Ca2LaMoO5N (space group P21); hybrid DFT (HSE06); calculated least direct gap: 3.57 eV; calculated band gap with spin-orbit coupling: 3.39 eV
Al₂Te₃ (space group Cc, monoclinic); hybrid DFT (HSE06); calculated least direct gap: 2.26 eV; vs experiment: Al2Te3 (wurtzite, P63mc): optical gap 2.2 eV (300 K)